First-principles data

Crystal, Space group, System, measured, Functional, Remark, Result
antifluorite Rb2Se, Fm-3m, "(110) surface, 11.5 Å thick film", -, PBE+D3, -, "calculated direct gap E_g,dir 1.629 eV"
B11 ZrAg, P4/nmm, "(110) surface, 4.9 Å film", -, EAM (force field), -, E_surf 1.33 J m-2
CoCuAl2, P4/mmm, "(110) surface, 4.0 Å thick film", -, GGA-PBEsol, -, net magnetization 0.16 Bohr magnetons per atom
TiSiO4, Imm2, "(110) surface, 9.7 Å film", -, LAK, doubtful: it includes the strain energy of another functional's geometry, E_surf 1.43 J m-2
alpha-MoB, -, "(110) surface, 4.4 Å thick film", -, GGA-PBEsol, -, electron work function 4.82 eV
CoNiSi4, P4/mmm, "(101) surface, 6.2 Å thick film", -, GGA-PBE, doubtful: it includes the strain energy of another functional's geometry, E_surf 1.27 J m-2
CdZnSeTe, R3m, "(11-20) surface, 12.7 Å thick film", -, LDA, -, valence band maximum below the vacuum level 5.34 eV
rock-salt KI, -, -, "formation enthalpy -78.3 kcal/mol (NaCl type, 298 K)", GGA-PBE, -, E_form -1.59 eV atom⁻¹
GeC, R-3m, "(11-20) surface, 8.1 Å film", -, GGA-PBE, -, average nearest-neighbor distance 1.732 Å; slab thickness between the outermost nuclei 6.954 Å; smallest interatomic separation 1.332 Å
fluorite-type CoSi2, -, "(111) surface, 12.3 Å thick film", -, r²SCAN, -, E_surf 1.69 J m-2
NbCo6Ge6, P6/mmm, -, -, PET-OMat-S (machine-learned potential), -, cell volume per atom 13.1 Å³ per atom
V3Mn3Sn2, P-6m2, -, -, GGA-PBEsol, -, E_form -0.02 eV atom⁻¹
α-Fe, -, "(110) surface, 11.9 Å thick film", -, GGA-PBE, -, electronic DOS in a window of about ±0.2 eV centered on the Fermi energy 1.051 states/eV per atom; spin polarization around the Fermi energy 24.04 %; maximum spin magnetic moment on a single atom 2.499 μ_B
sinoite (Si2N2O), -, "(010) surface, 11.1 Å thick film", -, HSE, -, "calculated direct gap E_g,dir 4.645 eV"
B2 MgTl, -, "C_i^0 center, 32-atom simulation cell", -, GGA-PBEsol, -, maximum atomic displacement in the host lattice 0.541 Å
Pt3Se4Te2, P3m1, "sheet, 2 layers", -, PBE+D3(BJ), -, average nearest-neighbor distance 2.580 Å; thickness t measured between outermost atomic centres 27.17 Å; average layer spacing d_avg 14.65 Å